Simulation summary

1. gas-phase oxidative addition Ru(cymene) + HBr → RuH(cymene)Br, cymene: p-cymene: collision theory for hard spheres 5 Å across (remark: not checked against measurements; no saddle was found, and the real rate may be far lower; needs a change of spin, so may be far slower; may be far slower at low pressure) log₁₀ k<sub>∞</sub> at 100 °C (upper limit, triplet PES, k<sub>∞</sub> in cm³ molec⁻¹ s⁻¹) -9.5, log₁₀ k<sub>∞</sub> at 200 °C (upper limit, triplet PES, k<sub>∞</sub> in cm³ molec⁻¹ s⁻¹) -9.5, log₁₀ k<sub>∞</sub> at 300 °C (upper limit, triplet PES, k<sub>∞</sub> in cm³ molec⁻¹ s⁻¹) -9.5, log₁₀ k<sub>∞</sub> at 400 °C (upper limit, triplet PES, k<sub>∞</sub> in cm³ molec⁻¹ s⁻¹) -9.4
2. the gas-phase ligand exchange AlF3 + GeH4 → AlHF2 + GeH3F: collision-limit rate theory on CCSD(T)//ωB97X-D3(BJ) (remark: not checked against measurements; no saddle was found, and the real rate may be far lower) log10 of an upper limit on the rate constant (cm³ molecule⁻¹ s⁻¹) at 100 °C in the high-pressure limit -25.0, log10 of an upper limit on the rate constant (cm³ molecule⁻¹ s⁻¹) at 200 °C in the high-pressure limit -21.4, log10 of an upper limit on the rate constant (cm³ molecule⁻¹ s⁻¹) at 300 °C in the high-pressure limit -19.1, log10 of an upper limit on the rate constant (cm³ molecule⁻¹ s⁻¹) at 400 °C in the high-pressure limit -17.4
3. gas-phase oxidative addition TaHCp2 + PH3 → TaH2(PH2)Cp2: collision theory for hard spheres 5 Å across (remark: not checked against measurements; no saddle was found, and the real rate may be far lower; needs a change of spin, so may be far slower; may be far slower at low pressure) singlet-channel upper bound on log₁₀[k<sub>∞</sub>(100 °C)/(cm³ molecule⁻¹ s⁻¹)] -9.4, singlet-channel upper bound on log₁₀[k<sub>∞</sub>(200 °C)/(cm³ molecule⁻¹ s⁻¹)] -9.3, singlet-channel upper bound on log₁₀[k<sub>∞</sub>(300 °C)/(cm³ molecule⁻¹ s⁻¹)] -9.3, singlet-channel upper bound on log₁₀[k<sub>∞</sub>(400 °C)/(cm³ molecule⁻¹ s⁻¹)] -9.3
4. gas-phase ligand exchange between ScCl<sub>3</sub> and GeH<sub>4</sub> to form ScHCl<sub>2</sub> and GeH<sub>3</sub>Cl: collision-limit rate theory on ωB97M-V//ωB97X-D3(BJ) (remark: not checked against measurements; no saddle was found, and the real rate may be far lower) log10 of an upper limit on the rate constant (cm³ molecule⁻¹ s⁻¹) at 100 °C in the high-pressure limit -29.0, log10 of an upper limit on the rate constant (cm³ molecule⁻¹ s⁻¹) at 200 °C in the high-pressure limit -24.5, log10 of an upper limit on the rate constant (cm³ molecule⁻¹ s⁻¹) at 300 °C in the high-pressure limit -21.5, log10 of an upper limit on the rate constant (cm³ molecule⁻¹ s⁻¹) at 400 °C in the high-pressure limit -19.4
5. gas-phase conversion of Ga(OH)F<sub>2</sub> to Ga(OH)<sub>2</sub>F via protonolysis by H<sub>2</sub>O with release of HF: collision-limit rate theory on CCSD(T)//ωB97X-D3(BJ) (remark: the same calculation in ωB97M-V missed its lab check on rates; no saddle was found, and the real rate may be far lower) log10 of an upper limit on the rate constant (cm³ molecule⁻¹ s⁻¹) at 100 °C in the high-pressure limit -12.3, log10 of an upper limit on the rate constant (cm³ molecule⁻¹ s⁻¹) at 200 °C in the high-pressure limit -11.8, log10 of an upper limit on the rate constant (cm³ molecule⁻¹ s⁻¹) at 300 °C in the high-pressure limit -11.4, log10 of an upper limit on the rate constant (cm³ molecule⁻¹ s⁻¹) at 400 °C in the high-pressure limit -11.1
6. gas-phase conversion of In(CH<sub>3</sub>O)<sub>2</sub>F to In(CH<sub>3</sub>O)<sub>3</sub> via protonolysis by CH<sub>3</sub>OH with release of HF: collision-limit rate theory on PBE0-D3(BJ)//ωB97X-D3(BJ) (remark: the same calculation in ωB97M-V missed its lab check on rates; no saddle was found, and the real rate may be far lower) log10 of an upper limit on the rate constant (cm³ molecule⁻¹ s⁻¹) at 100 °C in the high-pressure limit -15.5, log10 of an upper limit on the rate constant (cm³ molecule⁻¹ s⁻¹) at 200 °C in the high-pressure limit -14.5, log10 of an upper limit on the rate constant (cm³ molecule⁻¹ s⁻¹) at 300 °C in the high-pressure limit -13.8, log10 of an upper limit on the rate constant (cm³ molecule⁻¹ s⁻¹) at 400 °C in the high-pressure limit -13.3
7. gas-phase protolysis Rh(acac)(cod) + HN(CH3)2 → Rh(N(CH3)2)(cod) + Hacac, Hacac: acetylacetone (enol), acac: acetylacetonate, cod: 1,5-cyclooctadiene: collision-limit rate theory on r2SCAN-D4//ωB97X-D3(BJ) (remark: the same calculation in ωB97M-V missed its lab check on rates; no saddle was found, and the real rate may be far lower) log10 of an upper limit on the rate constant (cm³ molecule⁻¹ s⁻¹) at 100 °C in the high-pressure limit -29.2, log10 of an upper limit on the rate constant (cm³ molecule⁻¹ s⁻¹) at 200 °C in the high-pressure limit -24.7, log10 of an upper limit on the rate constant (cm³ molecule⁻¹ s⁻¹) at 300 °C in the high-pressure limit -21.8, log10 of an upper limit on the rate constant (cm³ molecule⁻¹ s⁻¹) at 400 °C in the high-pressure limit -19.7
8. gas-phase conversion of Mo(NH<sub>2</sub>)Cl<sub>3</sub> to Mo(NH<sub>2</sub>)<sub>2</sub>Cl<sub>2</sub> via protonolysis by NH<sub>3</sub> with release of HCl: collision-limit rate theory on PW6B95-D3(BJ)//ωB97X-D3(BJ) (remark: the same calculation in ωB97M-V missed its lab check on rates; no saddle was found, and the real rate may be far lower; the pair may be trapped as a complex) log10 of an upper limit on the rate constant (cm³ molecule⁻¹ s⁻¹) at 100 °C in the high-pressure limit -18.1, log10 of an upper limit on the rate constant (cm³ molecule⁻¹ s⁻¹) at 200 °C in the high-pressure limit -16.3, log10 of an upper limit on the rate constant (cm³ molecule⁻¹ s⁻¹) at 300 °C in the high-pressure limit -15.0, log10 of an upper limit on the rate constant (cm³ molecule⁻¹ s⁻¹) at 400 °C in the high-pressure limit -14.1
9. the gas-phase ligand exchange Ga(C2H5)(CH3)2 + Al(CH3)3 → Ga(CH3)3 + Al(C2H5)(CH3)2: collision-limit rate theory on CCSD(T)//ωB97X-D3(BJ) (remark: not checked against measurements; no saddle was found, and the real rate may be far lower) log10 of an upper limit on the rate constant (cm³ molecule⁻¹ s⁻¹) at 100 °C in the high-pressure limit -10.3, log10 of an upper limit on the rate constant (cm³ molecule⁻¹ s⁻¹) at 200 °C in the high-pressure limit -10.1, log10 of an upper limit on the rate constant (cm³ molecule⁻¹ s⁻¹) at 300 °C in the high-pressure limit -10.0, log10 of an upper limit on the rate constant (cm³ molecule⁻¹ s⁻¹) at 400 °C in the high-pressure limit -9.9
10. gas-phase ligand exchange between Sc(C<sub>2</sub>H<sub>5</sub>)Br<sub>2</sub> and Zn(C<sub>2</sub>H<sub>5</sub>)<sub>2</sub> to form Sc(C<sub>2</sub>H<sub>5</sub>)<sub>2</sub>Br and Zn(C<sub>2</sub>H<sub>5</sub>)Br: collision-limit rate theory on PBE0-D3(BJ)//ωB97X-D3(BJ) (remark: not checked against measurements; no saddle was found, and the real rate may be far lower) log10 of an upper limit on the rate constant (cm³ molecule⁻¹ s⁻¹) at 100 °C in the high-pressure limit -16.5, log10 of an upper limit on the rate constant (cm³ molecule⁻¹ s⁻¹) at 200 °C in the high-pressure limit -15.1, log10 of an upper limit on the rate constant (cm³ molecule⁻¹ s⁻¹) at 300 °C in the high-pressure limit -14.1, log10 of an upper limit on the rate constant (cm³ molecule⁻¹ s⁻¹) at 400 °C in the high-pressure limit -13.4